{"formula": "tetragonal CuLaGeF", "sg": "P4/nmm, #129", "xc": "r2SCAN", "reflectance (450 nm) [%]": 41, "reflectance (550 nm) [%]": 48, "reflectance (633 nm) [%]": 38, "reflectance (650 nm) [%]": 38}
{"formula": "monoclinic Au3Pt2La2", "sg": "C2/m, #12", "xc": "r2SCAN", "mean interband ε2 from 800 to 2500 nm": 28}
{"formula": "KCo2F6", "sg": "C2/m", "xc": "r2SCAN+U", "hole mass (along b) [m_e]": 3.0}
{"formula": "FePt2Cu", "sg": "P4/mmm", "xc": "r2SCAN", "shear modulus [GPa]": 87.3, "Young's modulus [GPa]": 231, "Poisson ratio": 0.33, "density [g/cm³]": 15.5, "hydrostatic bulk modulus [GPa]": 221, "universal anisotropy index": 0.65, "observed": "density 15.62 g/cm³ (tulameenite, calculated from X-ray cell)"}
{"formula": "BaPdIn2Ge", "sg": "I4mm", "xc": "r2SCAN", "states at the Fermi level [per eV per atom]": 0.39}
{"formula": "tetragonal MnMg4Te5", "sg": "I-4, #82", "xc": "HSE06", "calculated band gap [eV]": 3.28}
{"formula": "monoclinic VTaAm2O6", "sg": "P21/c, #14", "xc": "r2SCAN+U", "resistivity times mean free path along worst axis [×10⁻¹⁶ Ω m²]": 80.5, "spin polarisation of current [%]": 100}
{"formula": "CsGdMgSe3", "sg": "Cmcm", "xc": "r2SCAN+rVV10", "quadrupole coupling size (Gd) [MHz]": 243, "highest NQR line (Gd) [MHz]": 126, "field gradient Vzz (Mg) [×10²¹ V/m²]": -1.28, "field gradient's asymmetry (Mg)": 0.22, "quadrupole coupling size (Mg) [MHz]": 6.17, "highest NQR line (Mg) [MHz]": 1.83}
{"formula": "rhombohedral Rh3NiSc2", "sg": "R-3m, #166", "xc": "r2SCAN", "permittivity at 633 nm (ε1)": -10, "permittivity at 633 nm (ε2)": 36}
{"formula": "Ti3TaIr2", "sg": "P4/mmm", "xc": "r2SCAN", "reflectance (450 nm) [%]": 53, "reflectance (550 nm) [%]": 49, "reflectance (633 nm) [%]": 54, "reflectance (650 nm) [%]": 55}
{"formula": "monoclinic Rh5Ni5Fe2", "sg": "C2/m, #12", "xc": "r2SCAN", "net moment [μB per atom]": 1.21}
{"formula": "triclinic C26H37ClO6SSi", "sg": "P1, #1", "xc": "r2SCAN+rVV10 shifted to the HSE06 gap", "onset of direct absorption at 1 per μm [eV]": 3.76, "calculated onset above band gap [eV]": 0.04, "onset of direct absorption at 10 per μm [eV]": 5.10, "direct absorption at 589 nm [per μm]": 0.00, "efficiency of an ideal solar cell 0.5 μm thick by direct absorption [%]": 0.2}
{"formula": "orthorhombic Li2CsBr3", "sg": "Immm, #71", "xc": "r2SCAN+rVV10", "mean Bader basin volume (Cs) [Å³]": 37.8, "mean Bader basin volume (Li) [Å³]": 3.9, "mean Bader basin volume (Br) [Å³]": 41.5}
{"formula": "orthorhombic Al10Pd2Ca", "sg": "Cmcm, #63", "xc": "r2SCAN", "field gradient Vzz (Ca) [×10²¹ V/m²]": -0.61, "field gradient's asymmetry (Ca)": 0.84, "quadrupole coupling size (Ca) [MHz]": 0.599, "highest NQR line (Ca) [MHz]": 0.119, "field gradient Vzz (Pd) [×10²¹ V/m²]": 1.41, "field gradient's asymmetry (Pd)": 0.88}
{"formula": "RuRhPt2", "sg": "R3m", "xc": "r2SCAN", "interband ε2 (3 eV)": 15, "interband ε2 (5 eV)": 4.5}
{"formula": "TiV4Fe5", "sg": "P4/mmm", "xc": "r2SCAN", "shear modulus [GPa]": 91.2, "Young's modulus [GPa]": 217, "Poisson ratio": 0.19, "density [g/cm³]": 6.87, "hydrostatic bulk modulus [GPa]": 116, "universal anisotropy index": 0.00}
{"formula": "cubic SnRu6Y12", "sg": "Im-3, #204", "xc": "r2SCAN", "magnetisation [T]": 0.047, "spin polarisation at Fermi level [%]": -9}
{"formula": "Li2CeS3", "sg": "C2/c", "xc": "r2SCAN with spin–orbit coupling", "valence spin splitting [meV]": 0.00, "valence spin splitting coefficient α [eV Å]": 0.00, "conduction spin splitting [meV]": 0.00, "conduction spin splitting coefficient α [eV Å]": 0.00}
{"formula": "tetragonal Rh4TiLa2Sb3", "sg": "P-4m2, #115", "case": "Sb-121 Mossbauer data", "xc": "r2SCAN", "mean isomer shift against InSb [mm/s]": 2.38}
{"formula": "monoclinic Np2LiK2S6", "sg": "C2/m, #12", "xc": "HSE06", "calculated least direct gap [eV]": 0.99}
{"formula": "hexagonal Al2CuZr6", "sg": "P-62m, #189", "xc": "r2SCAN", "mean Bader basin volume (Zr) [Å³]": 19.1, "mean Bader basin volume (Cu) [Å³]": 21.7, "mean Bader basin volume (Al) [Å³]": 24.5}
{"formula": "RbGeH", "sg": "P21/m", "xc": "r2SCAN+rVV10", "mean Bader charge (Rb) [e]": 0.74, "mean Bader charge (Ge) [e]": -0.26, "mean Bader charge (H) [e]": -0.48}
{"formula": "monoclinic AuRbCsP", "sg": "P21/m, #11", "xc": "r2SCAN+rVV10", "nearest neighbours (Au–P) [Å]": 2.40, "nearest neighbours (Rb–P) [Å]": 3.47, "nearest neighbours (Cs–Rb) [Å]": 3.60}
{"formula": "monoclinic CuTl3Rb3Cl8", "sg": "C2/m, #12", "xc": "r2SCAN+U+rVV10", "volume [Å³ per atom]": 33.8}
{"formula": "tetragonal ScNiON", "sg": "P4/mmm, #123", "xc": "r2SCAN", "electron density of states mass [m_e]": 1.1, "effective density of conduction states at 300 K [per cm³]": 3e+19, "distance to the next conduction band of its spin [eV]": 0.36, "hole mass [m_e]": 0.44, "hole density of states mass [m_e]": 0.85, "effective density of valence states at 300 K [per cm³]": 2e+19}
{"formula": "monoclinic NpPd2Cs2S4", "sg": "C2/m, #12", "xc": "r2SCAN+rVV10", "states at Fermi level with spin-orbit coupling [per eV per atom]": 0.30}
{"formula": "C8H10N2O2", "sg": "P21", "xc": "r2SCAN+rVV10", "mean Bader basin volume (C) [Å³]": 9.8, "mean Bader basin volume (H) [Å³]": 5.5, "mean Bader basin volume (O) [Å³]": 15.0, "mean Bader basin volume (N) [Å³]": 13.7}
{"formula": "monoclinic Pb2SrBr6", "sg": "C2/m, #12", "xc": "r2SCAN+rVV10", "electron mass (along b) [m_e]": 0.31, "electron mass (at 3° from the normal to the bc plane) [m_e]": 0.66, "electron mass (at 3° from c) [m_e]": 1.9}
{"formula": "brannerite-type copper metavanadate", "sg": "C2/m, #12", "xc": "r2SCAN", "energy of formation [eV per atom]": -2.12}
{"formula": "monoclinic C9H6O4Zn", "sg": "P21/c, #14", "xc": "r2SCAN+rVV10 shifted to the HSE06 gap", "refractive index at 589 nm (at 28° from a)": 1.75, "refractive index at 589 nm (along b)": 1.79, "refractive index at 589 nm (at 31° from c)": 2.00}
{"formula": "CaY4Au5", "sg": "P4/mmm", "xc": "r2SCAN", "remark": "metallic, and in good metals electrons carry most of the heat", "bulk over shear modulus": 2.65, "longitudinal sound speed [km/s]": 3.54, "transverse sound speed [km/s]": 1.77, "mean sound speed [km/s]": 1.99, "Debye temperature [K]": 208, "minimum lattice thermal conductivity [W/(m K)]": 0.48}
{"formula": "orthorhombic K2As2P", "sg": "Fmmm, #69", "xc": "r2SCAN+rVV10", "shear modulus [GPa]": 10.2, "Young's modulus [GPa]": 25.8, "Poisson ratio": 0.27, "density [g/cm³]": 2.88, "hydrostatic bulk modulus [GPa]": 17.9, "universal anisotropy index": 0.74}